DFT (PBEsol) predicts that Al<sub>3</sub>Cu<sub>2</sub>Ni<sub>2</sub> (space group R3m, rhombohedral) has a ΔH<sub>f</sub> of -0.11 eV/atom.
r2SCAN meta-GGA gives CoGe2 (space group I4/mcm) a ΔH<sub>f</sub> of 0.05 eV/atom.
DFT-LDA predicts that Cr8Ru (space group I4/mmm) (remark: doubtful: it includes the strain energy of another functional's geometry) has a ΔH<sub>f</sub> of 0.06 eV/atom.
DFT-LDA predicts that SnHgCu<sub>2</sub>Te<sub>4</sub> (space group I-42m, tetragonal) (remark: doubtful: it includes the strain energy of another functional's geometry) has a ΔH<sub>f</sub> of -0.10 eV/atom.
GAM predicts that BaCaO20 (space group I4/mmm, No. 139) (remark: doubtful: it includes the strain energy of another functional's geometry) has a ΔH<sub>f</sub> of -0.18 eV/atom.
HSE06 hybrid DFT predicts that Bi<sub>2</sub>ZnO<sub>6</sub> (space group P-31m, trigonal) has a ΔH<sub>f</sub> of -0.76 eV/atom.
HSE06 hybrid DFT predicts that Sr<sub>4</sub>AsP<sub>3</sub>F<sub>4</sub> (space group Cm, monoclinic) has a ΔH<sub>f</sub> of -2.42 eV/atom.
vdW-DF2 gives SnRhIrLaP (space group P4/nmm, tetragonal) (remark: doubtful: it includes the strain energy of another functional's geometry) a ΔH<sub>f</sub> of -0.66 eV/atom.
BEEF-vdW predicts that Ga<sub>2</sub>Mg<sub>2</sub>Ca<sub>2</sub>Sr (space group R-3m, rhombohedral) (remark: doubtful: it includes the strain energy of another functional's geometry) has a ΔH<sub>f</sub> of -0.25 eV/atom.
vdW-DF-C09 predicts that Ir<sub>2</sub>Ru<sub>3</sub>Mn (space group P2/m, monoclinic) (remark: doubtful: it includes the strain energy of another functional's geometry) has a ΔH<sub>f</sub> of 0.00 eV/atom.
DFT-LDA predicts that IrRb<sub>3</sub>O<sub>4</sub> (space group I4/mmm, tetragonal) (remark: doubtful: it includes the strain energy of another functional's geometry) has a ΔH<sub>f</sub> of -1.59 eV/atom.
SevenNet-l3i5 (machine-learned potential) predicts that InGaZnO<sub>4</sub> (IGZO) (space group R3m, rhombohedral) has a ΔH<sub>f</sub> of -1.64 eV/atom.
MACE-MPA-0 (machine-learned potential) predicts that RhCu4Ag4 (space group I4/mmm) has a ΔH<sub>f</sub> of 0.14 eV/atom.
PET-OMAD-S (machine-learned potential) predicts that CdYCsBr<sub>6</sub> (space group P312, trigonal) has a ΔH<sub>f</sub> of -1.67 eV/atom.
r2SCAN meta-GGA gives Bi<sub>4</sub>Al<sub>2</sub>Ba<sub>3</sub> (space group C2/m, monoclinic) a ΔH<sub>f</sub> of -0.73 eV/atom.
MACE-MPA-0 (machine-learned potential) gives In<sub>4</sub>Ni<sub>2</sub>LuY (space group Amm2, orthorhombic) a ΔH<sub>f</sub> of -0.42 eV/atom.